Computed values

When Na2AgCoCl6 [P-3m1] is calculated with PBEsol (remark: doubtful), the relative permittivity εr (electronic contribution, averaged over directions) is 3.464 and the n_avg (long-wavelength limit, mean over directions) is 1.861.
We ran AK13 on Ga2TaSbO8 [Cmmm] and found that its relative permittivity εr (electronic contribution, averaged over directions) is 4.206 and its n_avg (long-wavelength limit, mean over directions) is 2.051.
We ran PBEsol on ZrPtO4 [I41md] (remark: doubtful) and found that its relative permittivity εr (electronic contribution, averaged over directions) is 7.750 and its n_avg (long-wavelength limit, mean over directions) is 2.784.
When Mg3Cd2ZnTe6 [P3m1] is calculated with PBEsol (remark: doubtful), the relative permittivity εr (electronic contribution, averaged over directions) is 7.115 and the n_avg (long-wavelength limit, mean over directions) is 2.667.
When KHgO [C2/m] is calculated with PBEsol (remark: doubtful), the relative permittivity εr (electronic contribution, averaged over directions) is 4.959 and the n_avg (long-wavelength limit, mean over directions) is 2.227.
We ran PBEsol on InGaCdO4 [R3m] (remark: doubtful) and found that its relative permittivity εr (electronic contribution, averaged over directions) is 5.416 and its n_avg (long-wavelength limit, mean over directions) is 2.327.
We ran EV93 on CClN [Imm2] and found that its relative permittivity εr (electronic contribution, averaged over directions) is 2.151 and its n_avg (long-wavelength limit, mean over directions) is 1.467.
When Cs2AgBiBr6 double perovskite is calculated with PBEsol, the relative permittivity εr (electronic contribution, averaged over directions) is 5.475, the n_avg (long-wavelength limit, mean over directions) is 2.340 and the Δn (ne − no) is 0.000.